Q: What does PET-OMAD-S (machine-learned potential) give for a neutral Au vacancy in MgScAu2 [P63/mmc] (32-atom cell, from the pure elements)?
A: The formation energy is 1.82 eV.

Q: What does r²SCAN give for a neutral carbon interstitial defect in SrRh6As4 [P-6m2, no. 187] (33-atom supercell, referenced to the pure elements)?
A: The formation energy is 3.48 eV.

Q: What does PET-OMat-S (machine-learned potential) give for HgPb3Te4 [Pm-3m, no. 221] (remark: doubtful: the cell and its end members may not have kept one structure)?
A: The ΔE_mix vs. Fm-3m PbTe and Fm-3m HgTe is 21.69 meV per atom.

Q: What does optB86b-vdW give for rhenium incorporated on the zirconium sublattice in CdI2-type zirconium ditelluride (sublattice concentration 1/9)?
A: The near-Fermi-level density of states (DOS, window half-width ≈ 0.4 eV) is 0.424 states/eV per atom, the degree of spin polarisation around EF is -5.19 % and the maximum spin magnetic moment on a single atom is 1.139 μB.

Task: estimate the OFR2 result for In5Al3Sb8 [Pm].
Answer: calculated largest spacing between adjacent energy levels near the Fermi level 0.387 eV and calculated energy gap between occupied and unoccupied states 0.387 eV

Q: What does vdW-DF3-opt2 give for TaTi3Si2Ge2 [Pmm2, no. 25]?
A: The near-Fermi-level density of states (DOS, window half-width ≈ 0.4 eV) is 0.578 states/eV per atom.

Task: estimate the HSE06 result for neutral antisite ruthenium on the tungsten sublattice in WMo2Ru5 [Fmm2, no. 42] (supercell of 32 atoms).
Answer: near-Fermi-level density of states (DOS, window half-width ≈ 0.4 eV) 0.648 states/eV per atom

Q: What does r2SCAN+SOC give for the (100) facet of Au2Ag3Zn6 [C2/m, no. 12] (thickness t = 6.2 Å) (remark: doubtful)?
A: The E_vac − EF is 4.29 eV.

Q: What does PET-OMat-S (machine-learned potential) give for Sr2Ca2SiGe3N4 [Pm]?
A: The V/N is 17.2 Å³ per atom.

Q: What does HSE06 give for ordered K0.25Na1.75O [Imm2, no. 44]?
A: The ΔE_mix vs. P42/mnm K2O and P42/mnm Na2O is 16.84 meV per atom.

Q: What does HSE06 give for PrLiIn5 [P4/mmm, no. 123]?
A: The calculated band gap is 0.00 eV.

Task: estimate the OFR2 result for Lu substituting for Sc (site 1 of 3) in Sc3Zr [C2/m] (1 in 24).
Answer: near-Fermi-level density of states (DOS, window half-width ≈ 0.4 eV) 1.574 states/eV per atom